First-principles data

Mg₄Sc₅In₃S₁₆ (R3̄m, No. 166) | r2SCAN+rVV10 | ρ_calc: 3.22 g/cm³ | energy above the convex hull of competing phases: 7 meV per atom | E_coh per atom: 4.73 eV per atom
CaIn (I4/mmm, No. 139) | r2SCAN meta-GGA | magnetic moment per atom: 0.00 μB per atom
ZrGe2 (P6222), (0001) surface | r2SCAN meta-GGA | work function Φ: 3.52 eV
ordered ZnBe₄Se₃.₅S₁.₅ (P1, No. 1) | r2SCAN+rVV10, without spin-orbit coupling, averaged at 300 K, over all directions | avg. mh*: 0.62 mₑ